First-principles data

anatase TiO2 supercell of 12 formula units with 2 Ti replaced by Gd and 1 O vacancy, stress-free P1 cell, most stable atomic arrangement found, axes from the ideal anatase lattice (a ≤ b), evaluated for a single domain at 0 K with strain clamped by r2SCAN+rVV10 with PBEsol's Born charges and ε∞ (remark: this method missed its lab check; the anatase cell is partly reconstructed) -> orientationally averaged static dielectric constant 29.5, static dielectric constant ε0 in the a direction 25.8, εb(0) 31.8, εc(0) 30.9
Bi-doped monoclinic HfO2 (P21/c) with Bi on 6.25% of cation sites and charge-compensating vacancies on 1.56% of O sites, relaxed lattice parameters and positions (zero stress), one Hf30Bi2O63 SQS, no configurational averaging by DFT-PBEsol -> ⟨ε^S⟩, static relative permittivity 19.1, ε_min^S (static, smallest principal value) 15.9, second-largest principal static permittivity at constant strain 20.0, maximum principal value of the clamped static dielectric tensor (constant strain) 21.3
polar orthorhombic Hf0.5Zr0.5O2 (space group 29) with cation-site Y at 6.25% and compensating O vacancies on 1.56% of the O sublattice, (111) film, εxx = εyy = -2%, single SQS cell (Hf15Zr15Y2O63) by DFT-PBEsol (remark: not checked against measurements) -> ⟨ε^S⟩, static relative permittivity 23.3, static dielectric constant normal to the film at fixed strain 24.1, tr(ε∞)/3 5.25, low-frequency dielectric constant along [100], the long axis, at constant strain 20.1, εb at fixed strain (static) 24.5, εcc(0) at fixed strain, c being the polar axis 25.3
anatase TiO2 co-doped with 1 Mg and 1 W on Ti sites per 8 formula units, most stable configuration found, cell and ions fully relaxed, P-42m symmetry, ideal anatase axes (a ≤ b), single-domain response at fixed strain, T = 0 K by DFT (LDA) (remark: the same calculation in r2SCAN+rVV10 missed its lab check) -> orientationally averaged static dielectric constant 36.3, static dielectric constant ε0 in the a direction 43.3, εb(0) 43.3, εc(0) 22.1
La-doped, O-deficient tetragonal Hf0.5Zr0.5O2 (P42/nmc) with La on 12.5% of cation sites and compensating vacancies on 3.12% of O sites, relaxed lattice parameters and positions (zero stress), one Hf14Zr14La4O62 SQS, no configurational averaging by r2SCAN+rVV10 (remark: this method missed its lab check; the tetragonal cell is distorted, and is tetragonal only on average) -> ⟨ε^S⟩, static relative permittivity 32.9, ε_min^S (static, smallest principal value) 28.0, second-largest principal static permittivity at constant strain 32.4, maximum principal value of the clamped static dielectric tensor (constant strain) 38.4
monoclinic (P21/c) HfO2, clamped to the polar phase's (101) plane at +2% biaxial strain, in its own lowest orientation by r2SCAN+rVV10 (remark: not checked against measurements) -> ⟨ε^S⟩, static relative permittivity 17.6, static permittivity normal to the film (at fixed strain, with its long axis at about 45° to the film's normal, its twofold axis in the film's plane and the normal within its obtuse angle) 19.8, tr(ε∞)/3 4.72, ε_min^S (static, smallest principal value) 15.3, second-largest principal static permittivity at constant strain 17.3, maximum principal value of the clamped static dielectric tensor (constant strain) 20.1
Al-doped, O-deficient tetragonal Hf0.5Zr0.5O2 (P42/nmc) with Al on 6.25% of cation sites and compensating vacancies on 1.56% of O sites, in-plane lattice fixed to the polar phase's (001) plane at -3% biaxial strain, most stable orientation of this phase, one Hf15Zr15Al2O63 special quasirandom structure by DFT-r2SCAN (remark: the same calculation in r2SCAN+rVV10 missed its lab check; the tetragonal cell is distorted, and is tetragonal only on average) -> ⟨ε^S⟩, static relative permittivity 27.9, through-thickness static dielectric constant κ at constant strain, for a film with its fourfold axis along the normal 18.2, ε_min^S (static, smallest principal value) 18.2, second-largest principal static permittivity at constant strain 29.2, maximum principal value of the clamped static dielectric tensor (constant strain) 36.3
anatase TiO2 supercell of 8 formula units with 2 Ti replaced by Al and 1 O vacancy, lowest arrangement found, (101) film at 0% biaxial strain, space group P-1, the ideal anatase cell's axes, single domain at 0 K and fixed strain by DFT-PBEsol (remark: the same calculation in r2SCAN+rVV10 missed its lab check; the anatase cell is partly reconstructed; for one orientation of the dopants) -> orientationally averaged static dielectric constant 19.4, zero-frequency dielectric constant for E ⊥ film plane 15.6, static dielectric constant ε0 in the a direction 16.2, εb(0) 23.1, εc(0) 19.0
baddeleyite-type (P21/c) Hf0.5Zr0.5O2 with Ge substituting 3.12% of the cations and uncompensated vacancies on 1.56% of the O sites, relaxed lattice parameters and positions (zero stress), one Zr16Hf15GeO63 SQS, no configurational averaging by DFT-r2SCAN (remark: not checked against measurements) -> ⟨ε^S⟩, static relative permittivity 18.9, tr(ε∞)/3 4.75, ε_min^S (static, smallest principal value) 15.9, second-largest principal static permittivity at constant strain 19.7, maximum principal value of the clamped static dielectric tensor (constant strain) 21.0
HfO2, tetragonal, S.G. P42/nmc, cation sites 3.12% Y and 3.12% Nb, relaxed lattice parameters and positions (zero stress), one Hf30YNbO64 SQS, no configurational averaging by DFT-r2SCAN (remark: the same calculation in r2SCAN+rVV10 missed its lab check; functionals disagree widely) -> ⟨ε^S⟩, static relative permittivity 173.1, ε_min^S (static, smallest principal value) 17.7, second-largest principal static permittivity at constant strain 129.3, maximum principal value of the clamped static dielectric tensor (constant strain) 372.4
polar orthorhombic Hf0.5Zr0.5O2 (space group 29) with cation-site Ba at 3.12% and compensating O vacancies on 1.56% of the O sublattice, (111) film, εxx = εyy = -3%, single SQS cell (Zr16Hf15BaO63) by DFT-PBEsol (remark: not checked against measurements) -> ⟨ε^S⟩, static relative permittivity 23.6, static dielectric constant normal to the film at fixed strain 25.5, tr(ε∞)/3 5.34, low-frequency dielectric constant along [100], the long axis, at constant strain 20.2, εb at fixed strain (static) 23.9, εcc(0) at fixed strain, c being the polar axis 26.8
P21/c-phase Hf0.25Zr0.75O2 with an uncompensated oxygen-vacancy concentration of 4.69% of oxygen sites, relaxed lattice parameters and positions (zero stress), one Zr24Hf8O61 SQS, no configurational averaging by DFT-r2SCAN (remark: not checked against measurements) -> ⟨ε^S⟩, static relative permittivity 19.7, tr(ε∞)/3 5.57, ε_min^S (static, smallest principal value) 15.9, second-largest principal static permittivity at constant strain 20.7, maximum principal value of the clamped static dielectric tensor (constant strain) 22.6
rutile TiO2 with 2 Al for Ti and 1 Mo for Ti in 8 formula units, lowest arrangement found, stress-free, space group Imm2, the ideal rutile cell's axes a ≤ b, single domain at 0 K and fixed strain by r2SCAN+rVV10 with PBEsol's Born charges and ε∞ (remark: this method missed its lab check; the cell is polar, so this may be a frozen ferroelectric's response; undoped rutile TiO2 comes out much too soft) -> orientationally averaged static dielectric constant 36.8, static dielectric constant ε0 in the a direction 32.6, εb(0) 32.6, εc(0) 45.0
tetragonal (P42/nmc) ZrO2 with Si on 6.25% of the cation sites, with the dopants filling adjacent cation planes in turn, normal to the polar phase's b axis, stress-free, Zr30Si2O64 cell by DFT-PBEsol (remark: the same calculation in r2SCAN+rVV10 missed its lab check) -> ⟨ε^S⟩, static relative permittivity 37.0, ε_min^S (static, smallest principal value) 24.7, second-largest principal static permittivity at constant strain 39.1, maximum principal value of the clamped static dielectric tensor (constant strain) 47.4
t-phase (P42/nmc) Hf0.5Zr0.5O2 with Ca dopants on 3.12% of cation sites and both compensating (1.56%) and uncompensated (3.12%) vacancies on the O sublattice, relaxed lattice parameters and positions (zero stress), one Zr16Hf15CaO61 SQS, no configurational averaging by DFT-r2SCAN (remark: the same calculation in r2SCAN+rVV10 missed its lab check; the tetragonal cell is distorted, and is tetragonal only on average; functionals disagree widely; the atoms moved further after the cell was relaxed, which leaves some stress) -> ⟨ε^S⟩, static relative permittivity 40.4, ε_min^S (static, smallest principal value) 25.3, second-largest principal static permittivity at constant strain 44.3, maximum principal value of the clamped static dielectric tensor (constant strain) 51.6
Ca-doped, O-deficient tetragonal HfO2 (P42/nmc) with Ca on 3.12% of cation sites and compensating vacancies on 1.56% of O sites, in-plane lattice fixed to the polar phase's (001) plane at -1% biaxial strain, most stable orientation of this phase, one Hf31CaO63 special quasirandom structure by DFT-r2SCAN (remark: the same calculation in r2SCAN+rVV10 missed its lab check; the tetragonal cell is distorted, and is tetragonal only on average; linear only in small fields; functionals disagree widely) -> ⟨ε^S⟩, static relative permittivity 29.4, clamped out-of-plane static dielectric constant with the c axis lying in the film plane 36.8, ε_min^S (static, smallest principal value) 20.7, second-largest principal static permittivity at constant strain 28.3, maximum principal value of the clamped static dielectric tensor (constant strain) 39.2